Computed values

hexagonal BaNi₃ (space group P6₃/mmc) | DFT-r2SCAN | CIELAB lightness 78 | redness (a*) 1 | b* 5 | metric chroma C*_ab 5
monoclinic Ag₂CrF₈H₂ (space group C2/m) | r2SCAN+U | silver 4d occupation number per atom 9.7 | occupied Ag 4d band center relative to the Fermi level -1.16 eV | chromium 3d occupation number per atom 3.8 | occupied Cr 3d band center relative to the Fermi level -2.67 eV | hydrogen 1s occupation number per atom 0.3 | occupied H 1s band center relative to the Fermi level -7.76 eV
tetragonal BiCrGaO₆ (space group P4₂nm) | DFT-r2SCAN | maximum local spin magnetic moment μ_spin within a sphere 1.66 μB | total energy of the lowest non-AM ordering minus that of the lowest AM ordering -5.1 meV per magnetic atom
triclinic C₁₆H₁₉NO₃S (space group P1) | r2SCAN+rVV10 | hole effective mass along [110] 3.5 m_e
orthorhombic Ga₉Pd₂Yb₃ (space group Immm) | DFT-r2SCAN | G 55.5 GPa | elastic modulus (E) 138 GPa | ν 0.24 | density 9.00 g/cc | hydrostatic bulk modulus 87.3 GPa | universal anisotropy index A^U 0.20
MnPtSi (space group P-6m2) | DFT-r2SCAN | Mn 3d partial density of states at the Fermi level per eV per Mn atom 0.42 | Pt 5d partial density of states at the Fermi level per eV per Pt atom 0.23 | Si 3p partial density of states at the Fermi level per eV per Si atom 0.25
AgAsSe3F6 (space group C2/m) | GW (G0W0 from r2SCAN) | calculated band gap 3.53 eV
AgNi(CO3)2 (space group C2/c) | r2SCAN+U | E_f -1.17 eV per atom